diffusion of the pair of substitutional S and a vacancy on Sc sites along the Σ5 (210)[001] symmetric tilt grain boundary in L12 Al3Sc | r2SCAN (remark: not checked against measurements) | segregation energy from the same defect in bulk Al3Sc (negative if bound): -1.32 eV